DFT results

[optB86b-vdW] IrPdGe (No. 129): electronic density of states near the Fermi level (within about 0.4 eV) = 0.685 states/eV per atom